Calculated properties

Within HSE06, Cu on Si's site in diamond cubic Si [Fd-3m] (charge +1, spin 1, about C3v symmetry, nucleus: Si with 4 Si at 2.35 to 2.36 Å, 3.85 Å from the atom with the most spin, mean of 6 alike) (remark: the ground state is unsure; the isotropic part lacks core polarization) is found to have a principal ²⁹Si hyperfine value (smallest in size) of -0.28 MHz, a principal ²⁹Si hyperfine value (middle in size) of -0.78 MHz and a principal ²⁹Si hyperfine value (largest in size) of -7.37 MHz.
The N_{O}-N_{O} associate in α-quartz SiO₂ [P3₂21] (charge +1, spin 1/2, about C1 symmetry, nucleus: Si with 3 O at 1.58 to 1.61 Å and 1 N at 1.81 Å, 1.81 Å from the atom with the most spin) was studied in HSE06 (remark: the isotropic part lacks core polarization), where its principal ²⁹Si hyperfine value (smallest in size) equals 12.0 MHz, its principal ²⁹Si hyperfine value (middle in size) equals 13.5 MHz and its principal ²⁹Si hyperfine value (largest in size) equals 14.3 MHz.
Within HSE06, the Al_{Si}-Hᵢ associate in 4H-SiC [P6₃mc] (4H polytype, charge -1, spin 1/2, on the quasi-cubic site of Si, about Cs symmetry, nucleus: Si with 4 C at 1.88 to 1.89 Å, 3.98 Å from the atom with the most spin) (remark: this charge is never the stable one; the isotropic part lacks core polarization) is found to have a principal ²⁹Si hyperfine value (smallest in size) of -27.3 MHz, a principal ²⁹Si hyperfine value (middle in size) of -27.5 MHz and a principal ²⁹Si hyperfine value (largest in size) of -36.2 MHz.
Within HSE06, a Ptᵢ center in β-Si₃N₄ (charge +1, spin 1/2, about Ci symmetry, nucleus: Si with 4 N at 1.71 to 1.77 Å, 2.82 Å from the atom with the most spin, mean of 2 alike) (remark: the isotropic part lacks core polarization) is found to have a principal ²⁹Si hyperfine value (smallest in size) of 0.19 MHz, a principal ²⁹Si hyperfine value (middle in size) of 1.73 MHz and a principal ²⁹Si hyperfine value (largest in size) of 1.97 MHz.